barium monotelluride (P63/mmc, hexagonal); HSE (remark: doubtful: it includes the strain energy of another functional's geometry); heat of formation: -1.98 eV/atom [experimental value: BaTe (Fm-3m): formation enthalpy = -269.6 kJ/mol, or -1.397 eV/atom]
Mg2Y3Li (P4/mmm, tetragonal); r²SCAN; heat of formation: -0.04 eV/atom
chalcopyrite copper gallium selenide (I-42d, tetragonal); GGA-PBEsol; heat of formation: -0.46 eV/atom [experimental value: formation enthalpy = -316.6 kJ/mol]
HfPdZn2 (P4/mmm, tetragonal); SevenNet-0 (machine-learned potential); heat of formation: -0.42 eV/atom